Calculated properties

Task: estimate the PBEsol ΔSCF on r2SCAN geometries result for Al on the Ga site complexed with Hf on the Ga site in monoclinic Ga$_{2}$O$_{3}$ (charge +1, on the Ga site with 6 O at 1.94 to 2.07 Å, atom: O with 1 Ga at 1.86 Å, 1 Al at 1.92 Å and 1 Hf at 2.02 Å, 1.9 Å from the defect) (remark: such values missed their lab check).
Answer: core-level O 1s binding-energy shift (relative to the same site in the perfect crystal) 0.66 eV and core-level O 1s binding-energy shift (relative to the mean over O's sites in the perfect crystal) 0.44 eV

Task: estimate the DFT-r2SCAN result for La on the Hf site complexed with a Cu interstitial in monoclinic HfO$_{2}$ [P2$_{1}$/c] (total spin moment of 0 μB in the +2 charge state and 1 μB in the +1 charge state, with a metastable structure in the +1 charge state) (remark: the host also self-traps holes; such energies were too low in their lab check).
Answer: vertical photoionization energy (hole release from charge +2) 1.61 eV

Q: What does harmonic transition-state theory on RPBE//rev-vdW-DF2 give for the reaction Ru(dmbd)(CO)3* → Ru(CO)3* + dmbd* on Al-terminated RuAl(100) precovered with 1.2 dmbd per nm² (1.61 nm² cell, dmbd: 2,3-dimethylbutadiene) (remark: may be too fast, as any rise to the separated fragments isn't counted; the reactant is unbound in this method, so this means little)?
A: The log10 of the forward rate constant in s⁻¹ (200 °C) is 7.2, the log10 of the forward rate constant in s⁻¹ (300 °C) is 8.4 and the log10 of the forward rate constant in s⁻¹ (400 °C) is 9.2.

Task: estimate the optB86b-vdW on r2SCAN geometries result for Ir migration by the interstitial mechanism in W2C [P-31m] (remark: not checked against measurements).
Answer: migration barrier (within the (001) plane) 1.25 eV, migration barrier (in all three dimensions) 2.48 eV and solution energy at the highest saddle (against bulk Ir) 5.93 eV

Task: estimate the harmonic transition-state theory on r2SCAN+rVV10//rev-vdW-DF2 result for CH$_{3}$C(CH$_{2}$)CH$_{2}$* dissociating to CH$_{3}$C(CH)CH$_{2}$* + H* on Al/Cu-terminated θ-CuAl$_{2}$(101) (remark: the same calculation in rev-vdW-DF2 missed its lab check on barriers; the surface itself rearranges).
Answer: log10 of the forward rate constant in s⁻¹ (200 °C) 2.9, log10 of the forward rate constant in s⁻¹ (300 °C) 4.6 and log10 of the forward rate constant in s⁻¹ (400 °C) 5.9

Task: estimate the r2SCAN+rVV10 result for In$_{0.5}$Ga$_{0.5}$As(110) slab, initially bare, with Cl surface coverage of 2.7 atoms per square nanometre (1.46 nm² surface cell) (remark: a rebuilt layer, which a real surface needn't reach; from a provisional projection; the alloy is an ordered stand-in).
Answer: mean Cl-In ICOHP (added Cl bonded to 1 Ga and 1 In) -3.43 eV, mean Cl-In bond order ICOBI (added Cl bonded to 1 Ga and 1 In) 0.50, mean Cl-Ga ICOHP (added Cl bonded to 1 Ga and 1 In) -4.31 eV and mean Cl-Ga bond order ICOBI (added Cl bonded to 1 Ga and 1 In) 0.58

Q: What does ωB97M-V/SMD//B3LYP-D4 give for the aqueous oxidation of the Si-Si bond of SiF3-SiH2SiH3 (a cluster model of silicon) by H2O2 (3 further explicit waters, etchant at 1 mol/L, multistep oxidation) (remark: this method missed its lab check)?
A: The electronic energy of the product complex relative to the separated reactants is -581.2 kJ/mol.

Task: estimate the DFT-PBEsol result for the band of the rock of CH3 bonded to Si (mixed with the motion of the slab's own bonds; the 3rd highest in wavenumber of 3 such; one mode per cell) at the reacting site after the step O-H* + SiMe3(NMe2) → O-SiMe3* + HNMe2 on α-cristobalite SiO$_{2}$(101) surface with 4.9 single silanol groups per nm² (cell area 1.6 nm²) (remark: such values missed their lab check in r2SCAN+rVV10; the product may have lower forms; less sure, as it couples to atoms that were held).
Answer: harmonic wavenumber 653 cm-1

Q: What does DFT-HSE06 give for F_O in the Ti$_{3}$AlC(001)/m-HfO$_{2}$(001)/Ti$_{3}$AlC(001) stack (3-fold Hf-coordinated site in m-HfO$_{2}$, 5.4 Å from the electrode's outermost plane at interface 1, 7.5×10¹³ cm⁻²) (remark: one site in one model; run without spin)?
A: The number of Bader electrons that the electrode gains from the defect is -0.34, the length of the F atom's shortest bond, to Hf is 2.230 Å and the Bader charge of the F atom is -0.85 e.

Task: estimate the rev-vdW-DF2 result for breakdown of Zn(C$_{2}$H$_{5}$)$_{2}$* into Zn(C$_{2}$H$_{5}$)* and C$_{2}$H$_{5}$* on an Ru(0001) surface carrying a preadsorbed Cl layer of 5.9 atoms per nm² (surface cell area 1.02 nm²) (remark: this method missed its lab check on clean surfaces' barriers; no saddle was found on the path).
Answer: energy of the proposed path's top relative to the gas-phase reactant -1.02 eV

Q: What does r2SCAN on HSE06 geometries give for Os on Sn's site in rutile SnO2 [P42/mnm] (charge +1, spin 3/2, about D2h symmetry, nucleus: Os with 6 O at 1.96 to 1.98 Å, part of the defect and with the most spin) (remark: transition-metal guests' couplings missed their lab check; the orbital term is left out, and may be large; the isotropic part lacks core polarization; in a test radical the isotropic part was over 25% off the all-electron value)?
A: The axial ¹⁸⁹Os hyperfine coupling b (A∥ = a + 2b) is 1.68 MHz.

Task: estimate the ωB97M-V on a saddle from the learned potential OrbMol-v2 result for the gas-phase oxidative addition Ni(CO)3 + N2H4 → Ni(NH2)2(CO)3 (remark: not checked against measurements; DFT didn't confirm this saddle).
Answer: transition-state electronic energy relative to the separated reactants (triplet path) 270.6 kJ/mol

Q: What does rev-vdW-DF2 give for diffusion of F toward the bulk at the Co/Si-terminated CoSi$_{2}$(110) surface (1.2 F/nm², most stable site at depth ≤ 2.15 Å → most stable site at 2.15–4.3 Å depth) (remark: not checked against measurements; not the effective barrier, as the route passes a lower minimum that would trap the atom)?
A: The energy of the saddle point relative to the starting site (without zero-point energy) is 0.24 eV.

Q: What does rev-vdW-DF2 give for the decomposition of adsorbed CH$_{3}$CHCHC to adsorbed CH$_{2}$CHCHC and adsorbed H on the silicon-terminated (10-11) face of hexagonal MoSi$_{2}$?
A: The C-H distance in the transition state (breaking bond) is 1.43 Å, the magnitude of the transition state's imaginary frequency (rigid slab) is 1054 cm-1, the net Bader charge on the adsorbate in the transition state is -1.63 e and the zero-point correction to the forward barrier is -0.17 eV.

Q: What does rev-vdW-DF2 on r2SCAN+rVV10 geometries give for 1H-WSe$_{2}$ monolayer, free-standing, with two side-by-side Se vacancies in the upper Se plane and one Ca atom (remark: the same calculation in r2SCAN+rVV10 missed its lab check)?
A: The binding energy (at its deepest site, against the free atom, positive if bound) is 2.94 eV, the energy relative to the free atom (at the transition state for passing through) is 2.05 eV, the energy relative to an adatom on the pristine sheet (at its deepest site) is -2.29 eV and the energy relative to an adatom on the pristine sheet (at the transition state for passing through) is 2.69 eV.

Q: What does DFT-r2SCAN give for an O atom (bonded to 3 In and 1 Ga; 3.65 Å from the defect) at interstitial H (charge +1; as a hydroxyl; nearest metals In at 2.3 Å, Ga at 2.4 Å, Ga at 2.7 Å, In at 3.0 Å and In at 3.2 Å) in amorphous indium gallium oxide with an atomic In:Ga ratio of 2:1 (remark: not checked against measurements; a learned potential made the glass; without the cell's charged background, about 0.2 eV higher per unit of positive charge; with the core hole its sign may differ)?
A: The initial-state O 1s binding-energy shift (relative to its element's mean in the defect-free film) is 0.26 eV and the initial-state O 1s binding-energy shift (relative to the same atom without the defect) is 0.04 eV.